Computed values

Task: estimate the HSEsol result for a (112̄0) slab of rhombohedral cesium sodium fluoride (CsNaF₂) (R3̄m, #166) (7.6 Å film).
Answer: ionisation energy 7.15 eV

Task: estimate the PET-MAD-S 1.6 (machine-learned potential) result for trigonal hafnium niobium aluminum carbide (HfNbAlC) (P3̄m1, #164).
Answer: cell volume per atom 15.4 Å³ per atom